MgO (Fm-3m), Ti on Mg's site next to a vacancy of O, charge -1, spin 3/2, about C4v symmetry / DD-PBE0 on HSE06 geometries / net spin on all the Mg atoms 0.43 electrons / net spin on all the O atoms 0.37 electrons / net spin on all the Ti atoms 2.20 electrons